Computed values

| formula | space group | system | functional | remark | result |
|---|---|---|---|---|---|
| AlN(0001) with a mixed 3:1 NH2:NH3 termination, one group on every top Al atom | - | (cyclopentadienyl)tris(dimethylamido)hafnium adsorbed, 1.00 nm² supercell | transition-state theory on rev-vdW-DF2//r²SCAN+rVV10 | not checked against measurements; the polar slab has an unscreened field | log10 of the first-order rate constant for molecular desorption in s⁻¹ at 150 °C 12.5 |
| first transition state in the aqueous cleavage of the Si-N bond of Si(NHSiH3)3-NH2 (a cluster model of silicon nitride) by water (helped by acetic acid) | - | 3 further explicit waters, etchant at 1 mol/L, associative path; at this point: Si-O forms | B3LYP-D4/C-PCM | - | Si–N distance to the leaving group 1.916 Å; modulus of the imaginary frequency ωi 71 cm^-1; incipient Si–O bond length 2.242 Å; ∠(forming bond, bond to LG) 177 degrees |
| α-quartz SiO2 | P3221 | C on O's site, charge 0, spin 1, about C1 symmetry, nucleus: O with 2 Si at 1.61 to 1.62 Å, 2.73 Å from the atom with the most spin | r²SCAN on HSE06 geometries | in a test radical the isotropic part was over 25% off the all-electron value | Fermi contact hyperfine coupling a_iso of ¹⁷O -13.4 MHz; oxygen-17 anisotropic hyperfine constant b, defined by A∥ = a + 2b -2.39 MHz |
| NH2 on F-precovered Mo(110) (7.1 F/nm²) | - | surface cell area 1.12 nm² | r²SCAN+rVV10//rev-vdW-DF2 | the same calculation in rev-vdW-DF2 missed its lab check on clean surfaces | formation energy relative to NH3(g) and H2(g) -1.15 eV; ΔE_ads relative to the clean surface (positive = weaker adsorption) 0.15 eV |
| YZn12 | I4/mmm, #139 | cell and coordinates from the r²SCAN meta-GGA | PBEsol + Boltzmann transport with a constant mean free path | not checked against measurements | three-axis average of the transverse orbital MR at a field-mean free path product of 100 T nm 2.9 %; three-axis average of the transverse orbital MR at a field-mean free path product of 1000 T nm 72 %; orbital contribution to the longitudinal magnetoresistance at Bλ = 100 T nm, averaged over x, y and z 1.8 %; orbital contribution to the longitudinal magnetoresistance at Bλ = 1000 T nm, averaged over x, y and z 30 % |
| H-terminated Si(110) | - | reaction H* + H* → H2(g) (recombinative desorption) at two top atoms that surface each other across a trough (Ge-H and Ge-H), 1.25 nm² surface cell | RPBE//r²SCAN+rVV10 | not checked against measurements | reaction energy with products at infinite separation 1.42 eV; surface reaction energy excluding product desorption 1.42 eV; energy of desorption of the gaseous product -0.01 eV |
| Mg:HfO2 in the non-polar Pbcn phase, with Mg on 3.12% of cation sites and compensating V_O on 1.56% of O sites | - | film constrained in plane to the (111) net of the polar phase, biaxially strained by +3%, own lowest-energy orientation, alloy modeled by one Hf31MgO63 SQS | PBEsol | not checked against measurements | film energy relative to the polar orthorhombic phase (Pca2_1) film 28.9 meV per formula unit |
| OH-covered bixbyite Y2O3(111), bridging OH site density 3.1 per nm² | - | reaction OH* + MeSO3H → O3SMe* + H2O (surface group's replacement), 1.94 nm² surface cell | HSE06-D3(BJ)//r²SCAN+rVV10 | not checked against measurements; a barrierless path may exist; a higher saddle may lie on the way; a lower path may exist; the product isn't quite the equation's; the saddle covers only a later part of the step; the saddle may be that of another motion | ΔE‡ (from the start of the path) 0.02 eV; transition-state energy relative to the separated reactants -2.02 eV; Eb,rev referenced to the adsorbed products 0.79 eV; ΔE‡_overall, largest rise from any state to a subsequent one, desorption step included 1.04 eV |
| reactant complex of the gas-phase oxygen transfer Ru(tmm)(CO)2 + N2O → RuO(tmm)(CO)2 + N2 | - | singlet; tmm: trimethylenemethane | ωB97M-V//ωB97X-D3(BJ) | not checked against measurements | ΔH(298 K) relative to separated reactants -69.5 kJ/mol |
| otherwise clean Si(001)-2×1 with one C atom in the nearest top site of the same kind that isn't bonded to the site | - | reaction SiH3* → SiH2* + H* (decomposition of an adsorbed fragment; the group's H moves to a surface Si atom that is three or more bonds from its site, and its Si atom bonds to a surface Si atom that is bonded to its site) at the two atoms of one dimer (Si-SiH3 and Si-H), 2.36 nm² surface cell | RPBE//r²SCAN+rVV10 | not checked against measurements; a bare dimer is flat rather than buckled in some state | ΔEr (product at best site found) -0.61 eV |
| CNC(CH3)(O)NC adsorbed on the Ni(111) surface | - | - | rev-vdW-DF2 | this method missed its lab check | formation energy relative to CH4(g), NH3(g), H2O(g) and H2(g) 6.29 eV |
| gaseous PtCl2 | - | - | r²SCAN-D4//PBE0-D3(BJ) | spin-orbit coupling is treated only roughly | energy of the BS singlet above the triplet 24.1 kJ/mol |
| perovskite SrHfO3 with 1 N for O and 1 F for O in 8 formula units | - | lowest arrangement found, stress-free, space group P1, pseudocubic axes a ≤ b ≤ c, single domain at 0 K and fixed strain | r²SCAN+rVV10 with PBEsol's Born charges and ε∞ | not checked against measurements | ΔD/(ε0 ΔE) along c between E = ±1 MV/cm 27.2; field-induced polarization at 1 MV/cm along c (stiffer field polarity) 2.32 μC cm⁻²; energy storage density at 1 MV/cm in the stiffer direction along the c axis 1.15 J/cm³; change in c-axis polarization on applying 1 MV/cm along c with the softer polarity 2.32 μC cm⁻²; volumetric energy density stored on charging to 1 MV/cm along c with the softer bias polarity 1.16 J/cm³ |
| the reaction acac* + H2O2* → Hacac* + OOH* on Ir(111) | - | Hacac: acetylacetone (enol), acac: acetylacetonate | optB88-vdW//rev-vdW-DF2 | not checked against measurements | ΔrE for separately adsorbed species 0.05 eV |
| iridium interstitial in amorphous Ni55W45 | - | largest-void insertion with ionic relaxation, mean of the per-site values | r2SCAN | a learned potential made the glass | Bader charge of Ir at the transition state of the easiest hop -0.96 e; Bader volume of Ir at the saddle point of the lowest-barrier hop 17.7 Å³; magnetic moment of Ir at the saddle point of the jump with the lowest migration barrier 0.0 μB; closest-atom distance from Ir at the transition state of the lowest-barrier diffusion hop 2.32 Å |
| amorphous InGaZnO4 of low density (5.24 g/cm³) | - | In atom (bonded to 5 O at 2.01 to 2.28 Å), defect-free, quenched sample 4 | LAK on r²SCAN geometries | such values missed their lab check, which had only other elements; a learned potential made the glass; the sign means little, as η is near 1 | QCC C_Q for In-115 -240 MHz |